According to r²SCAN+rVV10, a surface N atom (bonded to 2 H and Si, and to Hf of the adsorbate; donating an H bond to N; 0.1 Å above the adsorbate-free surface's top heavy atom; one of 3 alike) beside the adsorbed product of the step Hf-N-H* + BCl3 → Hf-N-BCl2* + HCl (earlier: HfCl4 binds at N-H and loses Cl as HCl, then NH3 replaces the grafted group's Cl with NH2, releasing HCl (three times)) on β-Si3N4(0001) with 6.0 NH2 and 6.0 NH per nm² (coverage 0.67 per nm²) (remark: the product may have lower forms) has a shortest bond length N-H of 1.01 Å, a longest bond length N-H of 1.02 Å, a bond length N-Si of 1.76 Å, a bond length N-Hf (to the adsorbate) of 2.61 Å and a hydrogen-bond length from H to its acceptor (donated to N) of 2.13 Å.